compound & symmetry & theory & result \\
\hline
tetragonal Ca$_2$Pt$_5$Si$_2$ & P4/mmm, #123 & r2SCAN & (ρλ)_max (worst transport axis) 28.7 ×10⁻¹⁶ Ω m² \\
monoclinic PtV$_3$O$_9$ & C2/c, #15 & r2SCAN & (ρλ)_max (worst transport axis) 178 ×10⁻¹⁶ Ω m²; spin polarisation of the current 64 % \\
Y3Ni4Zn7 & C2/m & r2SCAN & (ρλ)_max (worst transport axis) 24.6 ×10⁻¹⁶ Ω m² \\
hexagonal CaAg$_3$Zn$_2$ & P6$_3$/mmc, #194 & r2SCAN & (ρλ)_max (worst transport axis) 14.4 ×10⁻¹⁶ Ω m² \\
rhombohedral LaIr$_2$PdAl$_4$ & R$\bar{3}$m, #166 & r2SCAN & (ρλ)_max (worst transport axis) 30.5 ×10⁻¹⁶ Ω m² \\
NbPd9Au2 & P4/mmm & r2SCAN & (ρλ)_max (worst transport axis) 15.3 ×10⁻¹⁶ Ω m² \\
tetragonal ScRu$_2$RhC & P4/mmm, #123 & r2SCAN & (ρλ)_max (worst transport axis) 18.3 ×10⁻¹⁶ Ω m² \\
hexagonal NiCu$_{15}$ & P$\bar{6}$m2, #187 & r2SCAN & (ρλ)_max (worst transport axis) 11.5 ×10⁻¹⁶ Ω m² \\
Ta2Ni & Fmmm & r2SCAN & (ρλ)_max (worst transport axis) 12.3 ×10⁻¹⁶ Ω m² \\
orthorhombic Y$_3$Ir$_2$Ga$_2$ & Pbcm, #57 & r2SCAN & (ρλ)_max (worst transport axis) 44.2 ×10⁻¹⁶ Ω m² \\
tetragonal ThMn$_2$Si$_2$ & I4/mmm, #139 & r2SCAN & (ρλ)_max (worst transport axis) 38.2 ×10⁻¹⁶ Ω m² \\
V2FeSi & Ama2 & r2SCAN & (ρλ)_max (worst transport axis) 30.7 ×10⁻¹⁶ Ω m² \\
Ca2FeAuN & P4/mmm & r2SCAN & (ρλ)_max (worst transport axis) 17.9 ×10⁻¹⁶ Ω m² \\
tetragonal Ti$_2$CrIn & P4/mmm, #123 & r2SCAN & (ρλ)_max (worst transport axis) 105 ×10⁻¹⁶ Ω m² \\
trigonal Zr$_2$IrZn$_6$ & P$\bar{3}$m1, #164 & r2SCAN & (ρλ)_max (worst transport axis) 32.0 ×10⁻¹⁶ Ω m² \\
orthorhombic Ta$_3$W$_3$Mo$_2$ & Immm, #71 & r2SCAN & (ρλ)_max (worst transport axis) 15.1 ×10⁻¹⁶ Ω m² \\
Mg2Ni3Ga4 & Fmmm & r2SCAN & (ρλ)_max (worst transport axis) 16.3 ×10⁻¹⁶ Ω m²; spin polarisation of the current 5 % \\
orthorhombic PuTcB$_2$ & Pnma, #62 & r2SCAN & (ρλ)_max (worst transport axis) 65.9 ×10⁻¹⁶ Ω m² \\
MgWPt6 & P4/mmm & r2SCAN & (ρλ)_max (worst transport axis) 38.2 ×10⁻¹⁶ Ω m² \\
orthorhombic Y$_3$ScAs$_4$ & Cmmm, #65 & r2SCAN & (ρλ)_max (worst transport axis) 102 ×10⁻¹⁶ Ω m² \\
rhombohedral Sc$_4$MgRhCu$_2$ & R$\bar{3}$m, #166 & r2SCAN & (ρλ)_max (worst transport axis) 15.9 ×10⁻¹⁶ Ω m² \\
CaInSn4 & Cmmm & r2SCAN & (ρλ)_max (worst transport axis) 20.0 ×10⁻¹⁶ Ω m² \\
Mn2Ni9Sn & P4/mmm & r2SCAN & (ρλ)_max (worst transport axis) 14.0 ×10⁻¹⁶ Ω m²; spin polarisation of the current 64 % \\
tetragonal PtGaO$_4$ & I4$_1$md, #109 & r2SCAN & (ρλ)_max (worst transport axis) 187 ×10⁻¹⁶ Ω m²; spin polarisation of the current -100 % \\